First-principles data

(2×1) reconstruction of clean Si(001), band of the antisymmetric C-H stretch of CH3 bonded to Si (2 modes per cell) at the reacting site after the step SiH3CH3(g) → SiH2CH3* + H* (at the two atoms of one dimer (bare Si and bare Ge)), in-plane cell area of 2.4 nm² by rev-vdW-DF2 (remark: the product may have lower forms) => average length of the stretching bonds 1.103 Å
amorphous SiO2 with 4.1 OH/nm², band of the O-H stretch of hydrogen-bonded OH bonded to Si (the higher in wavenumber of 2 such; one mode per cell) at the reacting site before the step O-H* + SiH3(NiPr2) → O-SiH3* + HNiPr2, in-plane cell area of 1.5 nm² by rev-vdW-DF2 (remark: one small patch, and a learned potential made the glass) => average length of the stretching bonds 0.985 Å